First-principles data

Calculations on a surface Al atom (bonded to 6 Ru and 3 Al, and to N and C of the adsorbate; 0.3 Å below the adsorbate-free surface's top heavy atom) beside intact adsorbed pyridine on bare RuAl(110) surface (coverage 1.00 per nm²) with r2SCAN+rVV10 yield a shortest Al-Ru bond distance of 2.39 Å, a distance from Al to its farthest bonded Ru neighbor of 2.59 Å, a length of the shortest aluminum–aluminum bond of 2.75 Å, a length of the longest aluminum–aluminum bond of 3.00 Å, an aluminum–nitrogen bond distance to the adsorbate of 2.10 Å and an aluminum–carbon bond distance to the adsorbate of 2.17 Å.